First-principles data

## monoclinic zirconium(IV) oxide, Ge–Nb defect pair (Ge_Zr–Nb_Zr), charge 0, spin 1/2, about C1 symmetry, nucleus: Nb with 7 O at 1.94 to 2.30 Å, part of the defect, 3.88 Å from the atom with the most spin
PBEsol on HSE06 geometries results
remark: not checked against measurements; this charge is never the stable one
⁹³Nb quadrupolar coupling constant (CQ): -73.0 MHz

## monoclinic HfO2 [P21/c], Lu on Hf's site next to Nb on Hf's site, charge +1, spin 1/2, about C1 symmetry, nucleus: Nb with 7 O at 1.89 to 2.25 Å, part of the defect, 3.7 Å from the atom with the most spin
r²SCAN on HSE06 geometries results
remark: not checked against measurements; the sign means little, as η is near 1
⁹³Nb quadrupolar coupling constant (CQ): -66.0 MHz

## alpha-aluminum(III) oxide, Nb-for-Al substitution (Nb_Al), charge 0, spin 1, about C3 symmetry, nucleus: Nb with 6 O at 2.04 to 2.13 Å, part of the defect and with the most spin
r²SCAN on HSE06 geometries results
remark: not checked against measurements
⁹³Nb quadrupolar coupling constant (CQ): -119 MHz